Crystal	Space group	Case	Theory	Remark	Surface energy [J/m^2]
MnCu4S5	I-4	(100)-oriented surface, slab thickness = 12.1 Å	vdW-DF2	doubtful: it includes the strain energy of another functional's geometry	0.84